Computed values

- Mn2Ge(10-10) surface (space group P-62m), film thickness 22.3 Å: r2SCAN electronic density of states near the Fermi level (within about 0.2 eV) 0.496 states/eV per atom, spin polarization ratio near the Fermi energy -44.77 %, largest on-site spin moment 3.847 μ_B
- GaZn8Ag2(001) surface (space group C2/m), film thickness 6.3 Å: PBEsol (remark: doubtful) electronic density of states near the Fermi level (within about 0.2 eV) 0.262 states/eV per atom
- β-WB(100) surface, film thickness 7.9 Å: r2SCAN electronic density of states near the Fermi level (within about 0.2 eV) 0.455 states/eV per atom
- Al2ScSi2(0001) surface (space group P-3m1), film thickness 18.5 Å: HSE12 electronic density of states near the Fermi level (within about 0.2 eV) 0.336 states/eV per atom
- LaMg4Ca3(110) surface (space group P4/mmm), film thickness 8.3 Å: HSE06 (remark: doubtful) electronic density of states near the Fermi level (within about 0.2 eV) 0.892 states/eV per atom
- AgZr2Hf(110) surface (space group P4/mmm), film thickness 11.1 Å: LDA (remark: doubtful) electronic density of states near the Fermi level (within about 0.2 eV) 1.281 states/eV per atom
- Ni3GeSi(11-20) surface (space group P-6m2), film thickness 9.5 Å: mBEEF electronic density of states near the Fermi level (within about 0.2 eV) 0.572 states/eV per atom
- NiHfGe2(100) surface (space group P4/nmm), film thickness 9.5 Å: PBEsol electronic density of states near the Fermi level (within about 0.2 eV) 0.617 states/eV per atom
- Mo4W2Nb (space group Fmmm): PBEsol electronic density of states near the Fermi level (within about 0.2 eV) 0.476 states/eV per atom, G_VRH 122.8 GPa, Young's modulus (Voigt–Reuss–Hill average) 320.9 GPa, Poisson's ratio (Voigt–Reuss–Hill average) 0.307, vL (polycrystal) 5.875 km s⁻¹, transverse elastic wave velocity in the polycrystal 3.102 km s⁻¹
- Cd2Th(10-11) surface (space group P6/mmm), film thickness 10.6 Å: HSE06 (remark: doubtful) electronic density of states near the Fermi level (within about 0.2 eV) 0.550 states/eV per atom
- Pt3Pd2Zn4 (space group P-3m1), (11-20) surface, 4.3 Å film: r2SCAN electronic density of states near the Fermi level (within about 0.2 eV) 0.386 states/eV per atom
- Au5Ni(100) surface (space group C2/m), film thickness 4.4 Å: PBEsol (remark: doubtful: the cell's symmetry or starting geometry may have kept it from a lower structure) electronic density of states near the Fermi level (within about 0.2 eV) 0.740 states/eV per atom
- Sc4RhGa3, (110) film, about 9 Å thick, with Al for the outermost Ga: HSE06 electronic density of states near the Fermi level (within about 0.2 eV) 0.504 states/eV per atom
- Ti6N2O (space group P-31m), (10-10) surface, 4.5 Å film: HISS electronic density of states near the Fermi level (within about 0.2 eV) 0.511 states/eV per atom
- Zn2PtZr(110) surface (space group F-43m), film thickness 8.9 Å: r2SCAN+SOC electronic density of states near the Fermi level (within about 0.2 eV) 0.686 states/eV per atom
- Au2YMg(110) surface (space group P4/mmm), film thickness 7.2 Å: HSE06 electronic density of states near the Fermi level (within about 0.2 eV) 0.398 states/eV per atom
- Hf2YN3 (space group P-3m1): MVS electronic density of states near the Fermi level (within about 0.2 eV) 0.233 states/eV per atom
- ZnAgPdBa, (11-20) surface slab, thickness t ≈ 9 Å: r2SCAN electronic density of states near the Fermi level (within about 0.2 eV) 0.337 states/eV per atom
- CoIrTa(10-10) surface (space group P63/mmc), film thickness 14.6 Å: N12 electronic density of states near the Fermi level (within about 0.2 eV) 0.779 states/eV per atom
- AlAg4Sc5(110) surface (space group P4/mmm), film thickness 9.6 Å: HSE12 electronic density of states near the Fermi level (within about 0.2 eV) 0.572 states/eV per atom
- inverse Heusler CoFe2Si(110) surface (space group F-43m), film thickness 3.9 Å: HSE06 electronic density of states near the Fermi level (within about 0.2 eV) 0.331 states/eV per atom, spin polarization ratio near the Fermi energy -16.17 %, largest on-site spin moment 3.247 μ_B
- AlMnSi(001) surface (space group P4/nmm), film thickness 17.1 Å: LDA electronic density of states near the Fermi level (within about 0.2 eV) 0.792 states/eV per atom, spin polarization ratio near the Fermi energy -41.24 %, largest on-site spin moment 1.455 μ_B
- PtVB(001) surface (space group Cmcm), film thickness 7.3 Å: r2SCAN electronic density of states near the Fermi level (within about 0.2 eV) 0.699 states/eV per atom
- Y4PdCu2Zn (space group R-3m), (11-20) surface, 12.2 Å film: r2SCAN electronic density of states near the Fermi level (within about 0.2 eV) 0.729 states/eV per atom